compound & case & functional & result \\
\hline
second transition state in the aqueous cleavage of the Si-C bond of SiF3-CH2F (a cluster model of a low-k film, as made or after a plasma) by acid hydrolysis with H3O⁺ & 3 further explicit waters, etchant at 1 mol/L, associative path; at this point: 2 H transfers & ωB97M-V/SMD//B3LYP-D4 & Si-C Wiberg bond order (bond to the leaving group) 0.76; intrinsic atomic orbital charge on the central Si 1.92 e; intrinsic atomic orbital charge on the leaving C -0.38 e \\
intermediate in the aqueous cleavage of the Si-C bond of SiF3-CH=CH2 (a cluster model of a low-k film, as made or after a plasma) by acid hydrolysis with H3O⁺ & 3 further explicit waters, etchant at 1 mol/L, associative path; at this point: adduct & ωB97M-V/SMD//B3LYP-D4 & Si-C Wiberg bond order (bond to the leaving group) 0.79; intrinsic atomic orbital charge on the central Si 1.93 e; intrinsic atomic orbital charge on the leaving C -0.64 e; Si-O Wiberg bond order (new bond) 0.34 \\